Calculated properties

We ran r²SCAN + one-dimensional multiphonon theory with HSE06 coupling on a complex of H in an interstitial position and substitutional Cu on the Ga site in ZB GaAs (net spin 1 μB at charge 0 and 0 μB at charge -1) (remark: depends on the cell's size; from an extrapolated curve; near or past the s-wave limit, so it only shows fast capture; such values missed their lab check badly, and real capture can be far faster) and found that its direct multiphonon-emission cross section for valence-band hole capture at room temperature, q = -1 is 8.7e-14 cm².

When N diffusion along the Σ3(112)[1-10] symmetric tilt GB in fcc Ir is calculated with DFT-PBEsol (remark: the same calculation in r2SCAN missed its lab check), the energy of substitutional N relative to the lowest-energy N configuration there is 0.81 eV and the energy of the N interstitial relative to the lowest-energy N configuration there is 0.00 eV.